compound & space group & case & functional & remark & formation enthalpy [eV per atom] & experimental value \\
\hline
Ga2 Pt2 Sc1 Zn2 & R$\bar{3}$m, #166 & - & PET-MAD-S 1.6 (machine-learned potential) & - & -0.73 & - \\
Au4 Ti3 & I4/mmm, #139 & - & GGA-PBEsol & - & -0.48 & - \\
Ag1 Au3 Ca2 S8 Si2 & P2, #3 & - & SCAN+rVV10 & doubtful: it includes the strain energy of another functional's geometry & -0.93 & - \\
Hf1 P6 Y5 & C2/m, #12 & - & HSE06 hybrid DFT & doubtful: it includes the strain energy of another functional's geometry & -1.79 & - \\
IrPdGe & P4/nmm & - & r2SCAN meta-GGA & - & -0.27 & - \\
Al3 Hf2 W1 & R$\bar{3}$m, #166 & - & MACE-MPA-0 (machine-learned potential) & - & -0.35 & - \\
Al2 Ga3 In1 N6 & C2, #5 & - & optPBE-vdW & doubtful: it includes the strain energy of another functional's geometry & -0.77 & - \\
Ca1 P1 Zn1 & C2/m, #12 & - & GGA-PBEsol & - & -0.78 & - \\
Ge1 S1 Se3 Zr1 & Cmc2$_{1}$, #36 & two-dimensional (2D) nanosheet, 1 monolayer & SG4 & doubtful: it includes the strain energy of another functional's geometry & -0.83 & - \\
Bi2Sb4Se3Te6 & Cm & sheet, 1 layer & HSE06+D3(BJ) & doubtful: it includes the strain energy of another functional's geometry & -0.11 & - \\
CeRu2CP & Cmcm & - & r2SCAN meta-GGA & doubtful: it includes the strain energy of another functional's geometry & -0.74 & - \\
B1 P2 Ru3 Sc3 & P$\bar{6}$2m, #189 & - & r2SCAN meta-GGA & - & -1.16 & - \\
IrNi2CuAl4 & Pmm2 & - & SevenNet-0 (machine-learned potential) & doubtful: it relaxed to a cell whose proportions differ from the given one's by over 8% & -0.65 & - \\
Hg3Mg6SeS5Te3 & P31m & - & WC & doubtful: it includes the strain energy of another functional's geometry & -0.94 & - \\
Ca2Ge3O8 & C2/m & - & DFT-LDA & doubtful: it includes the strain energy of another functional's geometry & -2.57 & - \\
Al2 B4 Mo3 Ni1 & Cm, #8 & - & SevenNet-l3i5 (machine-learned potential) & - & -0.44 & - \\
Co1 Ga1 Ge1 & F$\bar{4}$3m, #216 & - & HSE06 hybrid DFT & doubtful: it includes the strain energy of another functional's geometry & 0.03 & - \\
P1 S1 Y1 Zn1 & R$\bar{3}$m, #166 & - & DFT-LDA & doubtful: it includes the strain energy of another functional's geometry & -1.22 & - \\
Cu1 Hf1 In1 Pd1 & F$\bar{4}$3m, #216 & - & TM & doubtful: it includes the strain energy of another functional's geometry & -0.47 & - \\
MgS (magnesium sulphide) & P4$_{2}$/mnm, #136 & - & revTPSS & doubtful: it includes the strain energy of another functional's geometry & -1.46 & MgS (Fm-3m): formation enthalpy -347 kJ/mol (298 K) \\
As1 Sn1 Te3 & P2$_{1}$/m, #11 & - & HSE06 hybrid DFT & doubtful: it includes the strain energy of another functional's geometry & -0.06 & - \\
InBiSb & P63/mmc & - & PET-OMat-S (machine-learned potential) & - & 0.09 & - \\
RbTlI2 & R3m & - & vdW-DF-cx & doubtful: it includes the strain energy of another functional's geometry & -1.27 & - \\
Co2 Cu1 Pt2 & Imm2, #44 & - & GAM & doubtful: it includes the strain energy of another functional's geometry & 0.03 & - \\